Calculated properties

With PET-OMat-S (machine-learned potential), we obtain for Ni$_3$Co$_5$ (Cmmm) a G$_{VRH}$ of 94.80 GPa, a polycrystalline Young's modulus (Hill) of 242.6 GPa, a VRH Poisson's ratio of 0.279, a longitudinal sound velocity v$_l$ (polycrystalline) of 5.853 km/s, a shear sound speed (polycrystalline) of 3.239 km/s and a θ$_D$ from the mean sound velocity of 485.9 K.
Calculations on AlMn$_8$Ti$_3$ (P3m1) with MACE-MPA-0 (machine-learned potential) yield a G$_{VRH}$ of 65.64 GPa, a polycrystalline Young's modulus (Hill) of 175.1 GPa, a C$_{11}$ of 274.6 GPa, a C$_{12}$ of 138.0 GPa, a C$_{13}$ of 119.6 GPa and a C$_{33}$ of 277.4 GPa.
With PET-OMAD-S (machine-learned potential), we obtain for Ag$_6$AsPTe$_8$ (Pm) a G$_{VRH}$ of 10.32 GPa, a polycrystalline Young's modulus (Hill) of 28.59 GPa, a VRH Poisson's ratio of 0.385, a longitudinal sound velocity v$_l$ (polycrystalline) of 2.992 km/s, a shear sound speed (polycrystalline) of 1.295 km/s and a θ$_D$ from the mean sound velocity of 140.3 K.
Calculations on NaAg2VS3Se (Cm) with GGA-PBEsol yield a G$_{VRH}$ of 5.59 GPa, a polycrystalline Young's modulus (Hill) of 15.20 GPa, a VRH Poisson's ratio of 0.360, a longitudinal sound velocity v$_l$ (polycrystalline) of 2.810 km/s and a shear sound speed (polycrystalline) of 1.313 km/s.
With GGA-PBEsol, we obtain for CrRbTeO$_6$ (P312) a G$_{VRH}$ of 23.35 GPa, a polycrystalline Young's modulus (Hill) of 61.36 GPa, a C$_{11}$ of 163.9 GPa, a C$_{12}$ of 92.23 GPa, a C$_{13}$ of 18.82 GPa and a C$_{33}$ of 44.53 GPa.
Calculations on CeSb$_5$ (C2/m) with PET-OMat-S (machine-learned potential) yield a G$_{VRH}$ of 20.13 GPa, a polycrystalline Young's modulus (Hill) of 53.28 GPa, a highest Gamma-point phonon wavenumber of the calculated cell of 145.3 cm⁻¹, a VRH Poisson's ratio of 0.323, a longitudinal sound velocity v$_l$ (polycrystalline) of 3.222 km/s and a shear sound speed (polycrystalline) of 1.646 km/s.
Calculations on K2GeBr3Cl2I (Cm) with PET-OMat-S (machine-learned potential) yield a G$_{VRH}$ of 3.57 GPa, a polycrystalline Young's modulus (Hill) of 9.41 GPa, a VRH Poisson's ratio of 0.317, a longitudinal sound velocity v$_l$ (polycrystalline) of 2.041 km/s, a shear sound speed (polycrystalline) of 1.057 km/s and a θ$_D$ from the mean sound velocity of 108.8 K.
Calculations on Al$_4$CuNiMo$_2$ (Amm2) with PET-OMat-S (machine-learned potential) (remark: doubtful: the cell is unstable against strain in DFT) yield a G$_{VRH}$ of 37.77 GPa, a polycrystalline Young's modulus (Hill) of 104.6 GPa, a VRH Poisson's ratio of 0.385, a longitudinal sound velocity v$_l$ (polycrystalline) of 5.663 km/s, a shear sound speed (polycrystalline) of 2.453 km/s and a θ$_D$ from the mean sound velocity of 342.6 K.
Calculations on Zn$_5$Cd$_2$S$_5$Se$_2$ (R3m) with Stillinger-Weber (force field) yield a G$_{VRH}$ of 36.03 GPa, a polycrystalline Young's modulus (Hill) of 93.72 GPa, a C$_{11}$ of 127.8 GPa, a C$_{12}$ of 51.87 GPa, a C$_{13}$ of 51.92 GPa and a C$_{33}$ of 138.3 GPa.
Calculations on CdAg$_2$GeS$_4$ (I$\bar{4}$2m) with r2SCAN meta-GGA yield a G$_{VRH}$ of 16.17 GPa, a polycrystalline Young's modulus (Hill) of 44.63 GPa, a C$_{11}$ of 75.16 GPa, a C$_{12}$ of 56.48 GPa and a C$_{13}$ of 54.00 GPa.
With PET-MAD-S 1.6 (machine-learned potential), we obtain for Sc$_4$AsSb$_2$Bi (P2/m) a G$_{VRH}$ of 40.50 GPa, a polycrystalline Young's modulus (Hill) of 101.5 GPa, a VRH Poisson's ratio of 0.252, a longitudinal sound velocity v$_l$ (polycrystalline) of 4.525 km/s, a shear sound speed (polycrystalline) of 2.605 km/s and a θ$_D$ from the mean sound velocity of 296.1 K.
Calculations on Mg2SnTe4 (I-42m) with PET-MAD-S 1.6+D3(BJ) (machine-learned potential) yield a G$_{VRH}$ of 11.52 GPa, a polycrystalline Young's modulus (Hill) of 29.66 GPa, a C$_{11}$ of 31.55 GPa, a C$_{12}$ of 13.14 GPa, a C$_{13}$ of 22.48 GPa and a C$_{33}$ of 37.28 GPa.